Simulation summary

Calculations on niobium carbide [P-6m2, no. 187] (on the lattice of WC) with GGA-PBEsol yield a mean density of states in a window of roughly ±0.2 eV centred on EF of 0.675 states/eV per atom and a Fermi velocity averaged over the Fermi surface of 4.350 10⁵ m/s.
With r2SCAN meta-GGA, we obtain for B6N5As [Cm, no. 8] (at 12 GPa) an atomic volume of 7 Å³/atom.
With RPBE, we obtain for a nanosheet of ordered InSe0.5S0.5 (+3% biaxial strain in its plane) (remark: doubtful) a conduction band minimum below the vacuum level of 4.6 eV.
With GGA-PBE, we obtain for Ga2InAlSb4 [P-4m2, no. 115] (-1% biaxial strain in the (100) plane) a c-axis lattice parameter of 12.53 Å, a mass density of 5.103 g/cm3, an average nearest-neighbour interatomic distance of 2.709 Å, a shortest center-to-vertex distance in the Al coordination polyhedron of 2.694 Å, a largest Al–ligand distance in the first coordination shell of 2.706 Å and a strain component in the direction normal to (100) of 0.680 %.
Calculations on ordered Sn0.125Si0.375Ge0.5 [R3m, no. 160] (-2.25% biaxial strain in the (0001) plane) with DFT-LDA yield an atomic volume of 22 Å³/atom.
With r2SCAN meta-GGA, we obtain for NaBiSn2O6 [P4mm] (at 3 GPa) an atomic volume of 13 Å³/atom.
With PBE+U, we obtain for FeVZnO4 [Cmcm, no. 63] a net magnetic moment μ of 0.7 μB per atom.
Calculations on LiBSiSe4 [I-4] with GGA-PBEsol yield a computed lowest direct bandgap of 2.555 eV.